DFT results

r2SCAN+rVV10 predicts that Bi2Te2Se (0001) (R-3m) on a Ga4GeO8 (20-1) (C2/m) substrate has an interfacial work of separation of 0.23 J/m², a shortest distance across the interface of 3.15 Å and an interface dipole potential of -0.37 eV.